Computed values

DFT (PBEsol) gives the band of the O-H stretch of hydrogen-bonded OH bonded to Si (12 modes per cell) on 4H-SiC(0001), with one OH on each top Si atom (1.0 nm² cell) (remark: not checked against measurements; an idealized termination) an infrared band strength per cell for out-of-plane polarisation of 110 km/mol.